Calculated properties

| formula | symmetry | system | functional | cell volume per atom [Å³ per atom] |
|---|---|---|---|---|
| In3GaTeSe3 | P3m1 | +2.4% biaxial strain in the (0001) plane | PBE+D3(BJ) | 30.3 |